Computed values

We ran PBEsol on GaAs (gallium arsenide) ([001] axis strained uniaxially by -1.5%) and found that its electron effective mass m* is 0.02 m_e. In the lab, unstrained GaAs (F-43m) shows an electron mass of 0.065 m_e (298 K).
We ran mBJ on tetragonal InAl2P2Sb (I-4m2, #119) and found that its hole effective mass mh* harmonically averaged over directions is 0.295 m_e.
When TiTa2Ru3 (P4/mmm) is calculated with MACE-MPA-0 (machine-learned potential), the ΔEf is -0.48 eV per atom.
We ran PET-OMat-S (machine-learned potential) on tetragonal TiZr3N4 (P4/mmm, #123) and found that its average volume per atom is 11.6 A^3/atom.